Computed values

an O vacancy in amorphous InGaZnO4 of low density (5.53 g/cm³), mean over samples; DD-PBE0 (remark: a learned potential made the glass; not checked against measurements); long-range diffusion barrier relative to the most stable site, q = +2: 1.48 eV